[GGA-PBEsol] PtBiSb in R3, -1.5% biaxial strain in the (0001) plane, other dimensions held: DOS within ~0.4 eV of EF = 0.250 states/eV per atom, energy difference ΔE with respect to the unstrained lattice = 8.190 meV per atom, average in-plane normal stress (+ tensile, − compressive) = -3.852 GPa
[GGA-PBE] Ta4NiAl11 in C222: DOS within ~0.4 eV of EF = 0.372 states/eV per atom